We ran r2SCAN meta-GGA on cubic ScPdZn4 (space group #216) and found that its magnetic moment per atom is 0.1 μ_B/atom. We ran r2SCAN+U on tetragonal MnPaSi2O8 (space group #119) and found that its magnetic moment per atom is 0.3 μ_B/atom. We ran r2SCAN+U on triclinic NaCu2UBr8 (space group #2) and found that its magnetic moment per atom is 0.0 μ_B/atom. We ran r2SCAN meta-GGA on tetragonal ScFe2Ga2C (space group #123) and found that its magnetic moment per atom is 0.0 μ_B/atom. We ran r2SCAN meta-GGA on tetragonal MnRhPt2 (space group #123) and found that its magnetic moment per atom is 0.0 μ_B/atom. We ran r2SCAN meta-GGA on cubic Ra2LuIrO6 (space group #225) and found that its magnetic moment per atom is 0.2 μ_B/atom. We ran r2SCAN+U+rVV10 on monoclinic C6H12CaMnO12 (space group #15) and found that its magnetic moment per atom is 0.2 μ_B/atom. When Nb3Mn8Fe (space group P3m1) is calculated with r2SCAN meta-GGA, the magnetic moment per atom is 0.0 μ_B/atom. We ran r2SCAN+U on tetragonal NaBiMoReO8 (space group #82) and found that its magnetic moment per atom is 0.0 μ_B/atom. We ran r2SCAN meta-GGA on tetragonal Mn2ZnGa (space group #123) and found that its magnetic moment per atom is 0.0 μ_B/atom. We ran r2SCAN meta-GGA on monoclinic Ag2TiV2S6 (space group #12) and found that its magnetic moment per atom is 0.0 μ_B/atom. We ran r2SCAN meta-GGA on cubic V23C6 (space group #225) and found that its magnetic moment per atom is 0.0 μ_B/atom. We ran r2SCAN meta-GGA on rhombohedral La6AmO12 (space group #148) and found that its magnetic moment per atom is 0.0 μ_B/atom. When LaMnPdSi2 (space group I-4m2) is calculated with r2SCAN meta-GGA, the magnetic moment per atom is 0.8 μ_B/atom. We ran r2SCAN meta-GGA on LaFe12 (space group I4/mmm) and found that its magnetic moment per atom is 2.4 μ_B/atom. We ran r2SCAN+U+rVV10 on triclinic C7H10CoN2O11 (space group #2) and found that its magnetic moment per atom is 0.1 μ_B/atom. When cubic HfCoPdAl (space group #216) is calculated with r2SCAN meta-GGA, the magnetic moment per atom is 0.0 μ_B/atom. We ran r2SCAN+rVV10 on monoclinic Rb3ScPu2S6 (space group #12) and found that its magnetic moment per atom is 0.0 μ_B/atom. We ran r2SCAN meta-GGA on triclinic MnAu8Al2 (space group #2) and found that its magnetic moment per atom is 0.4 μ_B/atom. We ran r2SCAN meta-GGA on hexagonal Sc2Si (space group #189) and found that its magnetic moment per atom is 0.6 μ_B/atom. We ran r2SCAN meta-GGA on Ti2W (space group P-3m1) and found that its magnetic moment per atom is 0.0 μ_B/atom. When orthorhombic Ca7VN6 (space group #60) is calculated with r2SCAN meta-GGA, the magnetic moment per atom is 0.0 μ_B/atom. We ran r2SCAN meta-GGA on monoclinic MnCu6Au2 (space group #12) and found that its magnetic moment per atom is 0.0 μ_B/atom. When trigonal BaHgUBr6 (space group #163) is calculated with r2SCAN+rVV10, the magnetic moment per atom is 0.2 μ_B/atom. We ran r2SCAN meta-GGA on tetragonal Ni3Pt4Si (space group #139) and found that its magnetic moment per atom is 0.4 μ_B/atom. When tetragonal Ti2Au2In (space group #127) is calculated with r2SCAN meta-GGA, the magnetic moment per atom is 0.0 μ_B/atom. When tetragonal Zr4NbAl3 (space group #140) is calculated with r2SCAN meta-GGA, the magnetic moment per atom is 0.0 μ_B/atom. When monoclinic K2Sc2PaSe6 (space group #12) is calculated with r2SCAN+rVV10, the magnetic moment per atom is 0.1 μ_B/atom. We ran r2SCAN meta-GGA on trigonal Ba3Sr6Zn (space group #164) and found that its magnetic moment per atom is 0.0 μ_B/atom. We ran r2SCAN meta-GGA on orthorhombic ZrMn4Ge6 (space group #42) and found that its magnetic moment per atom is 0.0 μ_B/atom. When tetragonal Pd12Au3Ge (space group #123) is calculated with r2SCAN meta-GGA, the magnetic moment per atom is 0.0 μ_B/atom. When Mn2TiGe (space group Fm-3m) is calculated with r2SCAN meta-GGA, the magnetic moment per atom is 1.2 μ_B/atom.